Computed values

formula  space group  functional  D(E) averaged from about 0.2 eV below to about 0.2 eV above EF [states/eV per atom]
Ti2Si2MoC5  R3m  PBE  0.356